DFT results

[rev-vdW-DF2] the reaction MoCp(CO)2(NO)* → Mo(cyclo[CCHCHCHCH])(CO)2(NO)* + H* on Mo(110) precovered with 9.1 NH per nm², 1.75 nm² cell (remark: the layer has a lower arrangement that the search missed; the barrier may be too high, as the path starts above the reactants' lowest state): d(C–H) at the transition state for the bond being cleaved = 1.43 Å, imaginary frequency of the transition state (magnitude, rigid slab) = 961 cm-1, net QTAIM charge on the adsorbate in the transition state = -2.41 e, change in forward activation energy on including zero-point energy = -0.16 eV
[rev-vdW-DF2] Ir(CH2CHCH2)(CO)3* + O* → Ir(CH2CCH2)(CO)3* + OH* on Ir(211) predosed to 7.7 O per nm², supercell area of 1.82 nm² (remark: the barrier may be too high, as the path starts above the reactants' lowest state): d(C–H) at the transition state for the bond being cleaved = 1.34 Å, TS H···O distance (bond formation) = 1.36 Å, imaginary frequency of the transition state (magnitude, rigid slab) = 1525 cm-1, net QTAIM charge on the adsorbate in the transition state = -0.77 e, change in forward activation energy on including zero-point energy = -0.18 eV
[rev-vdW-DF2] reaction Ru(Me-amd)2(CO)2* → Ru(CH3NC(CH3)NCH2)(Me-amd)(CO)2* + H* on Al-terminated RuAl(100) precovered with 22.3 Ru per nm², 1.61 nm² cell, Me-amd: N,N'-dimethylacetamidinate (remark: the search may have missed a lower arrangement of the layer): d(C–H) at the transition state for the bond being cleaved = 1.43 Å, imaginary frequency of the transition state (magnitude, rigid slab) = 857 cm-1, net QTAIM charge on the adsorbate in the transition state = -1.08 e, change in forward activation energy on including zero-point energy = -0.15 eV
[rev-vdW-DF2] reaction Pt(Cp)* + O* → Pt(cyclo[CCHCHCHCH])* + OH* on Pt(111): d(C–H) at the transition state for the bond being cleaved = 1.33 Å, TS H···O distance (bond formation) = 1.31 Å, imaginary frequency of the transition state (magnitude, rigid slab) = 1312 cm-1, net QTAIM charge on the adsorbate in the transition state = -0.45 e, change in forward activation energy on including zero-point energy = -0.17 eV
[rev-vdW-DF2] reaction Ru(cymene)(chd)* + O* → Ru(cyclo[C(C(CH3)2)CHCHC(CH3)CHCH])(chd)* + OH* on Ru(0001) precovered with 5.0 O per nm², 1.59 nm² cell, chd: 1,3-cyclohexadiene, cymene: p-cymene: d(C–H) at the transition state for the bond being cleaved = 1.66 Å, TS H···O distance (bond formation) = 1.03 Å, imaginary frequency of the transition state (magnitude, rigid slab) = 205 cm-1, net QTAIM charge on the adsorbate in the transition state = -0.50 e, change in forward activation energy on including zero-point energy = -0.19 eV
[rev-vdW-DF2] CH2* → CH* + H* on Al/Cu-terminated η2-CuAl(001) (axes b < c < a): d(C–H) at the transition state for the bond being cleaved = 1.79 Å, imaginary frequency of the transition state (magnitude, rigid slab) = 848 cm-1, net QTAIM charge on the adsorbate in the transition state = -1.58 e, change in forward activation energy on including zero-point energy = -0.15 eV
[rev-vdW-DF2] H abstraction from the hfac ligand, Rh(hfac)(CO)2* → Rh(CF3C(O)CC(CF3)O)(CO)2* + H*, on CO-covered Rh(211) (5.6 nm⁻²), 1.78 nm² cell, hfac: hexafluoroacetylacetonate: d(C–H) at the transition state for the bond being cleaved = 1.72 Å, imaginary frequency of the transition state (magnitude, rigid slab) = 761 cm-1, net QTAIM charge on the adsorbate in the transition state = -0.61 e, change in forward activation energy on including zero-point energy = -0.17 eV
[rev-vdW-DF2] reaction Ti(CH3CH(CH3)O)4* → Ti(CH3CH(CH2)O)(CH3CH(CH3)O)3* + H* on Si/Ti-terminated Ti5Si3(0001) (remark: the program warned about an electronic state): d(C–H) at the transition state for the bond being cleaved = 1.41 Å, imaginary frequency of the transition state (magnitude, rigid slab) = 945 cm-1, net QTAIM charge on the adsorbate in the transition state = -1.16 e, change in forward activation energy on including zero-point energy = -0.19 eV